compound  space group  system  theory  V/N [A^3/atom]
Fe4ScY  No. 216  -  GGA-PBEsol  14.2
O9Sr3Ti2Zr  No. 65  -2.25% biaxial strain in the (001) plane  r²SCAN  12.4